| compound | case | theory | nearest-neighbor C-Mo distance (shortest) [Å] | carbon solute charge by Bader partitioning [e] | solute-induced expansion normal to the boundary (relative to the clean boundary) [Å] |
|---|---|---|---|---|---|
| C at the Σ3 (111)[1-10] symmetric tilt grain boundary in bcc Mo | interstitial, 5.82 solute atoms per nm² | DFT (r2SCAN) | 2.11 | -1.52 | 0.18 |